First-principles data

Formula  System  Theory  Remark  Conduction band minimum below the vacuum level [eV]
MoTe2  sheet, two layers, turned 180°, Te over Te  GGA-PBE  -  3.70
SeTeW  two-dimensional (2D) nanosheet  HSE06@PBE  doubtful  3.51